DFT results

Task: estimate the revPBE+D3(BJ) result for a sheet of AuCl (on the lattice of AuBr).
Answer: mean electron effective mass 4.79 electron masses

Q: What does MACE-MPA-0 (machine-learned potential) give for LaNi4Au intermetallic [P-6m2, hexagonal]?
A: The lowest optical phonon at the zone centre (negative if imaginary) is 54.27 cm⁻¹.